{"formula": "aqueous conversion of [Si(C2O4)2(H2O)2] (octahedral, singlet, ligand bound by 4 carboxyl O) to [Si(C2HO4)(C2O4)(OH)(H2O)2] (octahedral, singlet, ligand bound by 3 carboxyl O, protonated at carboxyl O)", "case": "balanced by liquid water; ligand, in any protonation state: oxalate", "xc": "r2SCAN-D4/SMD//B3LYP-D4 with no outer waters", "remark": "not checked against measurements", "standard Gibbs energy change at 25 °C [kJ/mol]": 17.9}